Simulation summary

Q: What does rVV10 give for O4Sn3 (P21/c) (+1.2% isotropic strain within the (100) plane)?
A: The lowest zone-center optical phonon frequency (negative if imaginary) is 70.37 1/cm.

Task: estimate the PBEsol result for CGe3Si2 (Imm2) ([010], [100] shear strain component = +2.25%).
Answer: lowest zone-center optical phonon frequency (negative if imaginary) 88.98 1/cm

Q: What does PBEsol give for CdZnAl4O8 (R3m)?
A: The lowest zone-center optical phonon frequency (negative if imaginary) is 126.2 1/cm, the average electronic part of the relative permittivity is 3.713, the average lattice thermal conductivity at 300 K is 5.840 W m-1 K-1, the phonon thermal conductivity perpendicular to the c-axis at 300 K is 5.837 W m-1 K-1, the phonon thermal conductivity along the c-axis at 300 K is 5.848 W m-1 K-1 and the average lattice thermal conductivity of the isotopically pure crystal at 300 K is 5.897 W m-1 K-1.

Task: estimate the HSE06 result for Pt4Sb (I4/m).
Answer: lowest zone-center optical phonon frequency (negative if imaginary) 62.35 1/cm

Task: estimate the PBEsol result for L10 IrTa.
Answer: lowest zone-center optical phonon frequency (negative if imaginary) 126.3 1/cm

Task: estimate the PET-OMAD-S (machine-learned potential) result for NO2SrV (Ima2).
Answer: lowest zone-center optical phonon frequency (negative if imaginary) 49.03 1/cm

Task: estimate the HSE06 result for CsF6Os (R-3m) (in the FrOsF6 lattice).
Answer: lowest zone-center optical phonon frequency (negative if imaginary) 17.34 1/cm

Q: What does MACE-MPA-0+D3(BJ) (machine-learned potential) give for AuBiOSe (P4/nmm) (on the lattice of AgBiOSe)?
A: The lowest zone-center optical phonon frequency (negative if imaginary) is -43.11 1/cm.

Q: What does MACE-MPA-0+D3(BJ) (machine-learned potential) give for HfSeH2 (R-3m) (-1% biaxial strain in the (0001) plane)?
A: The lowest zone-center optical phonon frequency (negative if imaginary) is 50.23 1/cm.

Q: What does MACE-MPA-0 (machine-learned potential) give for BCo (Pnma) ([001], [010] shear strain component = +1.5%)?
A: The lowest zone-center optical phonon frequency (negative if imaginary) is 176.0 1/cm.

Q: What does SevenNet-l3i5 (machine-learned potential) give for BInN4Sc2 (Pm)?
A: The lowest zone-center optical phonon frequency (negative if imaginary) is -538.5 1/cm.

Task: estimate the PBEsol result for Ga2MoRh3 (P4/mmm).
Answer: lowest zone-center optical phonon frequency (negative if imaginary) 88.99 1/cm

Task: estimate the r2SCAN result for Cu2GaMg (P4/mmm) ([100], [001] shear strain component = +3.6%).
Answer: lowest zone-center optical phonon frequency (negative if imaginary) 87.81 1/cm

Task: estimate the r2SCAN result for AlCu2InSe3Te (P1).
Answer: lowest zone-center optical phonon frequency (negative if imaginary) 58.58 1/cm

Task: estimate the PET-OMat-S (machine-learned potential) result for ScCuAg (I4mm).
Answer: lowest zone-center optical phonon frequency (negative if imaginary) 133.2 1/cm

Task: estimate the HISS result for Hf2Rh3Sc (P4/mmm).
Answer: lowest zone-center optical phonon frequency (negative if imaginary) 61.51 1/cm

Task: estimate the HSE06 result for As2SiSn (I-42d).
Answer: lowest zone-center optical phonon frequency (negative if imaginary) 40.22 1/cm

Q: What does vdW-DF2 give for Ta4AlGe (I422)?
A: The lowest zone-center optical phonon frequency (negative if imaginary) is 84.95 1/cm.

Q: What does rVV10 give for As2CdZn2 (R-3m)?
A: The lowest zone-center optical phonon frequency (negative if imaginary) is -45.17 1/cm.

Q: What does PBEsol give for CS3Sc4 (I4/mmm)?
A: The lowest zone-center optical phonon frequency (negative if imaginary) is 120.6 1/cm, the phonon contribution to the basal-plane electrical resistivity at 300 K is 24.00 μΩ cm, the ρph(300 K) along c is 36.30 μΩ cm, the electron-phonon coupling parameter is 0.445 and the electron mean free path at 300 K is 5.803 nm.

Task: estimate the HSE06 result for MgN4Y2Zr (I-42m).
Answer: lowest zone-center optical phonon frequency (negative if imaginary) 177.7 1/cm

Q: What does MACE-MPA-0+D3(BJ) (machine-learned potential) give for Hf2N2Te (Immm)?
A: The lowest zone-center optical phonon frequency (negative if imaginary) is 27.92 1/cm.

Task: estimate the r2SCAN result for RbNaTeCl6 (P312).
Answer: lowest zone-center optical phonon frequency (negative if imaginary) 20.50 1/cm, average electronic part of the relative permittivity 2.764, static refractive index n(0) averaged over directions 1.663 and optical birefringence (extraordinary minus ordinary) -0.064

Q: What does r2SCAN give for Cr2InGaO8 (Imm2) (on the lattice of Mo2InGaO8)?
A: The lowest zone-center optical phonon frequency (negative if imaginary) is -310.4 1/cm.

Q: What does r2SCAN give for α-AgGaO2 (R-3m) (+3% shear strain between [11-20] and [0001])?
A: The lowest zone-center optical phonon frequency (negative if imaginary) is 79.68 1/cm.

Q: What does r2SCAN give for Na4ZnAs2 (R-3m) (-0.8% biaxial strain in the (0001) plane)?
A: The lowest zone-center optical phonon frequency (negative if imaginary) is 40.31 1/cm.

Task: estimate the rVV10 result for Ni2S (Cmcm).
Answer: lowest zone-center optical phonon frequency (negative if imaginary) 116.0 1/cm

Q: What does PET-OMAD-S (machine-learned potential) give for C2MoTa2V (Pm)?
A: The lowest zone-center optical phonon frequency (negative if imaginary) is 126.8 1/cm.

Task: estimate the r2SCAN result for Hf2RhZr (P4/mmm) (+1.6% strain along the [110] axis, no transverse cell relaxation).
Answer: lowest zone-center optical phonon frequency (negative if imaginary) 73.36 1/cm

Task: estimate the MACE-MPA-0 (machine-learned potential) result for Al2Mo3V6Zn (Immm).
Answer: lowest zone-center optical phonon frequency (negative if imaginary) 92.18 1/cm

Task: estimate the r2SCAN result for Sn2O3 (P21/c) (-2.25% biaxial strain in the (001) plane).
Answer: lowest zone-center optical phonon frequency (negative if imaginary) 68.05 1/cm, average electronic part of the relative permittivity 5.805 and static refractive index n(0) averaged over directions 2.409

Task: estimate the PBEsol result for PtRhYZn (F-43m).
Answer: lowest zone-center optical phonon frequency (negative if imaginary) 113.4 1/cm